Simulation summary

Crystal, Symmetry, Case, Method, Remark, Fermi contact hyperfine coupling a_iso of ¹⁷O [MHz], "Oxygen-17 anisotropic hyperfine constant b, defined by A∥ = a + 2b [MHz]", ¹⁷O CQ [MHz], net unpaired spin inside the atomic Voronoi polyhedron [electrons]
α-quartz SiO2, P3221, "Mg on Si's site, charge -1, spin 1/2, about C1 symmetry, nucleus: O with 1 Si at 1.57 Å and 1 Mg at 1.88 Å, 2.76 Å from the atom with the most spin", DD-PBE0 on HSE06 geometries, "HSE06, which gave the structure, may spread the hole too far", -16.8, -9.30, 1.81, 0.052